First-principles data

Q: What does HSE06+D3(BJ) give for monoclinic NbSeS₄ (C2/c) (remark: doubtful: the cell and its end members may not have kept one structure)?
A: The energy of mixing from SeS2 and NbS2 in the C2 structure is 174.3 meV/atom.

Task: estimate the rVV10 result for monoclinic Nb₃SeS₈ (C2/m) (remark: doubtful: the cell and its end members may not have kept one structure).
Answer: energy of mixing from SeS2 and NbS2 in the C2 structure 102.8 meV/atom